crystal & symmetry & functional & Hill shear modulus [GPa] & VRH Young's modulus [GPa] & elastic stiffness constant C11 [GPa] & elastic stiffness constant C12 [GPa] & elastic stiffness constant C13 [GPa] & elastic stiffness constant C33 [GPa] \\
\hline
PbCdSSe & P4/mmm, #123 & SevenNet-l3i5 (machine-learned potential) & 26.50 & 68.83 & 87.69 & 52.10 & 26.46 & 128.7 \\